First-principles data

crystal & symmetry & system & functional & remark & result \\
\hline
W₂TiSi₂C₅ & P3m1 & neutral silicon-site vacancy (site 1 of 2), 40-atom supercell & r²SCAN & - & mean outward shift of the defect site's first shell of neighbours 0.181 Å; largest shift of a host atom 0.227 Å \\
ilmenite-type LiNbO3 & R-3 & Si substituting for O, 1 in 24 & MS1 & doubtful: it includes the strain energy of another functional's geometry & substitution energy 7.25 eV \\
Hf₃Pd₄Ge₂Si₂ & C2/m & zirconium atom occupying a hafnium lattice site (13-fold site), 1-in-9 replacement & HSE & - & density of states within about 0.4 eV of the Fermi level 0.230 states/eV per atom \\
Sc₂GeSe & P4/mmm & - & GGA-PBEsol & - & volume 19.9 Å³ per atom \\